DFT results

When pre-fluorinated wurtzite ZnO(10-10) (rearranged, F-bearing) that has lost 4.5 O/nm² and gained 2 F in place of each lost atom (1.34 nm² surface cell) is calculated with r²SCAN+rVV10 (remark: a rebuilt layer, which a real surface needn't reach), the number of broken back bonds in the cell is 4.

We ran HISS on Cl on O's site in amorphous InGaZnO4 of low density (4.75 g/cm³) (at an O site originally bonded to Ga at 1.80 Å, Zn at 1.91 Å, Zn at 2.10 Å) (remark: a learned potential made the glass; not checked against measurements; one site in one model) and found that its reaction energy of filling the O vacancy (negative if favourable) (from ½Cl2, charge 0 when empty and +1 when filled, Fermi level at the conduction band minimum) is -1.91 eV and its reaction energy of filling the O vacancy (negative if favourable) (from ½Cl2, charge +2 when empty and +1 when filled, Fermi level at the conduction band minimum) is -4.64 eV.

When the dissociative ionization channel e⁻ + Mn(OAc) → OAc⁺ + Mn + 2e⁻ (gas phase, rearranged cation) is calculated with CCSD(T)//ωB97X-D3(BJ) (remark: not checked against measurements), the thermochemical threshold energy at 0 K is 11.48 eV.

We ran r²SCAN+rVV10//rev-vdW-DF2 on WAl5(10-11) (space group P6_322, #182) (outer planes as cut: Al/Al/W/Al at depths of 0.0/0.3/0.6/1.0 Å) (remark: not checked against measurements) and found that its surface energy (at mid-range chemical potentials) is 2.41 J/m2.